DFT results

We ran RPBE on rescaled r²SCAN geometries on a substrate-free layer, 0.61 nm thick, parallel to the (110) plane of nickel monoaluminide (NiAl) in Pm-3m (3-atomic-layer-thick film) (remark: this method missed its lab check on elements' work functions) and found that its work function is 4.59 eV.